Simulation summary

crystal & symmetry & case & theory & remark & result \\
\hline
InGaZnO$_4$ in a low-density amorphous state at 5.53 g/cm³ & - & O atom (bonded to 2 In and 1 Ga; 2.61 Å from the defect) at interstitial H (charge -1; as H on metal; nearest metals Zn at 1.8 Å, In at 1.9 Å, Zn at 2.5 Å, Ga at 2.8 Å and In at 3.1 Å) & HSE06 on r²SCAN geometries & such values missed their lab check; a learned potential made the glass; usually not the lowest form at this charge & ¹⁷O quadrupole coupling constant (C_Q) 3.69 MHz \\
a 4-atom W cluster on bare θ-TaN(0001), ending in Ta & - & lowest form found, unreacted with the surface & PBEsol & the same calculation in r2SCAN+rVV10 missed its lab check & island binding energy per atom with respect to well-separated adatoms (> 0 if bound) 0.81 eV; ΔE for detaching one adatom to infinite separation on the surface 1.47 eV; E/atom above the bulk metal 1.16 eV; mean adsorption energy per atom relative to free atoms (positive = exothermic) 7.98 eV; E$_{frag}$ (2 + 2 atoms, fragments adsorbed) 1.23 eV \\
the reaction MoO2Cl* → MoO2* + Cl* on Mo(111) & - & - & r²SCAN+rVV10//rev-vdW-DF2 & this method puts whole depositions too far uphill & reaction energy E$_{rxn}$, non-interacting separate adsorbates -0.07 eV \\
amorphous 4:2:3 indium-gallium-zinc oxide & - & In atom (neighbours O at 2.14, 2.19, 2.19, 2.19, 2.21 and 2.22 Å; nearest metal Zn at 3.28 Å; 3.43 Å from the defect) at interstitial H (charge 0; as H on metal; nearest metals Zn at 1.8 Å, In at 2.0 Å, Zn at 3.1 Å, In at 3.1 Å and Zn at 3.1 Å) & HSE06 on r²SCAN geometries & a learned potential made the glass; the structure isn't a minimum in HSE06; this form is never the stable one in HSE06 & site-projected s spin magnetisation (PAW sphere) -0.002 electrons; l = 1 projected spin population in the atom's PAW augmentation sphere -0.002 electrons; spin-up minus spin-down d occupation in the atom's PAW sphere 0.000 electrons \\
Ge4Se3S & P-1 & interstitial F, an ordered alloy, in the growth that favours it most, with chemical potentials relative to the elements of -3.34 eV for F & r²SCAN+rVV10 with HSE06 band edges & a lower state may be missing; not checked against measurements & formation energy in the +1 charge state with the Fermi level at the valence band maximum 0.18 eV; formation energy in the 0 charge state with the Fermi level at the valence band maximum 1.15 eV; formation energy in the -1 charge state with the Fermi level at the valence band maximum 1.83 eV; defect formation energy E^f for a mid-gap Fermi level 0.91 eV \\
isolated slab with 5 metal-atom layers built from bulk ferroelectric Pca21 ZrO$_2$ in the (111) orientation & - & polar axis c, 1×2 cell, with 3 × (F⁻ added on the positive face and O replaced by F on the negative face) per 92 Å² cell & r²SCAN on r²SCAN+rVV10 geometries & not checked against measurements & relative energy of the parent bulk polymorph, referenced to bulk monoclinic P21/c 50.0 meV per cation; vacuum level difference between the polar faces (positive minus negative) 0.38 eV \\
the reaction CpH* → (Cp)* + H* on Si-terminated NbSi2(10-12) & - & - & harmonic transition-state theory on r²SCAN+rVV10//rev-vdW-DF2 & the same calculation in rev-vdW-DF2 missed its lab check on barriers; the surface itself rearranges & 200 °C forward rate constant, log10(k/s⁻¹) 4.5; 300 °C forward rate constant, log10(k/s⁻¹) 6.1; 400 °C forward rate constant, log10(k/s⁻¹) 7.3; base-10 logarithm of the per-site reverse rate constant in s⁻¹ at 300 °C and unit coverages 4.4; log10 of the reactive sticking coefficient at 300 °C 0.0 \\
aqueous cleavage of the Si-O bond of Si(SiH3)3-OH (a cluster model of silicon) by HF2⁻ & - & 3 further explicit waters, etchant at 1 mol/L, associative path & LC-ωPBE-D3(BJ)/SMD//B3LYP-D4 & this method missed its lab check; in ωB97M-V/SMD it lies below a neighboring minimum, so is no barrier from that side & ΔG‡ of the second TS (Si–O scission with H transfer, 25 °C) measured from the separated reactants 39.1 kJ/mol \\
loss of one H atom from adsorbed CH$_3$O to the Ru(10$\bar{1}$1) surface, leaving HCHO* and H* & - & - & optB88-vdW//rev-vdW-DF2 & not checked against measurements & reaction energy E$_{rxn}$, non-interacting separate adsorbates -0.21 eV \\
gas-phase reaction SiH3N(C(CH3)(NCH3))(CH3) → SiHN(C(CH3)(NCH3))(CH3) + H2 & - & - & CCSD(T)//PBE0-D3(BJ) & not checked against measurements & ΔH$_r$(T = 298 K) 117.3 kJ/mol \\
RhAl & Pm-3m & free-standing 0.45 nm thick (100) film, 3 atomic layers, both faces Al-terminated & RPBE on rescaled r²SCAN geometries & this method missed its lab check on elements' work functions; the relaxation wasn't fully converged & work function 4.11 eV \\
Cl-atom loss on electron ionization of gaseous SnCl(NH$_2$)$_3$ (products: Sn(NH$_2$)$_3$⁺ + Cl + 2 e⁻) & - & - & r²SCAN-D4//ωB97X-D3(BJ) & not checked against measurements; a structure keeps a stray imaginary mode & thermodynamic threshold energy at 0 K 10.57 eV \\